PBE+D3(BJ) run on ordered InSe₀.₅S₀.₅ (space group P3̄m1, No. 164) finished: lowest zone-centre optic mode frequency (negative when imaginary) = 19.23 cm⁻¹
DFT (r2SCAN) run on NiMnPtPdCo₂Fe₂ (space group R3m, No. 160) finished: D(EF) = 0.711 states/eV per atom, spin polarization ratio near the Fermi energy = -54.03 %, largest local magnetic moment (spin contribution) = 3.665 μB